Computed values

| Formula | Symmetry | Functional | Free-carrier plasma frequency [eV] | √⟨v_F²⟩ [×10⁵ m/s] | Interconnect figure of merit ρλ [×10⁻¹⁶ Ω m²] | Minimum plasma frequency [eV] | ω$_p$,max [eV] | Resistivity scaling figure of merit ρλ for the best axis [×10⁻¹⁶ Ω m²] |
|---|---|---|---|---|---|---|---|---|
| Rh4NdB4 | #137 | r2SCAN | 3.62 | 3.44 | 14.3 | 2.69 | 4.01 | 12.1 |